Simulation summary

Hf$_{2}$ZrTiS$_{8}$ in P2/m
functional: PBE+D3(BJ)
bulk modulus B$_{0}$: 40 GPa

CrZrHfN$_{3}$ in I4mm, on the lattice of CrTiHfN3
functional: DFT-PBE
density of electronic states g(E) within roughly 0.2 eV on either side of the Fermi level: 0.317 states/eV per atom
spin polarisation in the vicinity of the Fermi level: -8.99 %
maximum site-projected spin moment: 1.957 μ_B

B2 WMo in Pm-3m, -3% uniaxial strain along [111]
functional: PET-OMAD-S (machine-learned potential)
energy relative to the unstrained structure: 13.13 meV per atom
σ (uniaxial, tension positive): -9.551 GPa

ZrSnS$_{4}$ in P-3m1
functional: PBE+D3(BJ)
ε$_{s}$: 25.2

Ru$_{2}$N in R-3m, +1.8% shear strain between [0001] and [1-100]
functional: DFT-PBEsol
density of electronic states g(E) within roughly 0.2 eV on either side of the Fermi level: 1.062 states/eV per atom
mean carrier speed at the Fermi energy: 4.328 10⁵ m/s

Pb$_{2}$TeS in P4/mmm
functional: DFT (r2SCAN)
cell volume per atom: 31.1 Å³/atom

Li$_{2}$NiTiS$_{4}$ in P2/m, -1% uniaxial strain along [001]
functional: DFT-PBEsol
cell volume per atom: 15.1 Å³/atom

gray selenium (Se)
functional: revPBE+D3
m$_{e}$*: 0.12 m0

SnGe$_{3}$Te$_{4}$ in Cm, -1.5% biaxial strain in the (001) plane
functional: DFT (r2SCAN)
m$_{e}$*: 0.20 m0

In$_{2}$Ga$_{3}$AlN$_{6}$ in Pm, -0.75% biaxial strain in the (001) plane
functional: HSE06@PBE
computed bandgap: 1.60 eV

SnIn$_{2}$S$_{2}$Te$_{2}$ in I-4m2
functional: DFT (LDA)
density of electronic states g(E) within roughly 0.2 eV on either side of the Fermi level: 0.279 states/eV per atom

zinc-blende BeSe in F-43m, -3.6% uniaxial strain along [111]
functional: GFN1-xTB (tight binding)
cell volume per atom: 16.6 Å³/atom

SnGeS2 in Cm
functional: MACE-MPA-0 (machine-learned potential)
bulk modulus B$_{0}$: 35 GPa

CdPO$_{3}$ in R3
functional: DFT-PBEsol
remark: doubtful
hole conductivity effective mass (directional harmonic mean): 5.319 m0

SiC in P-6m2
functional: DFT (LDA)
density of electronic states g(E) within roughly 0.2 eV on either side of the Fermi level: 0.286 states/eV per atom
mean carrier speed at the Fermi energy: 10.71 10⁵ m/s

HfSn$_{2}$SiO$_{8}$ in Pmmm, +2% biaxial strain in the (001) plane, other dimensions held
functional: HSE06@PBE
computed minimum direct band gap: 3.137 eV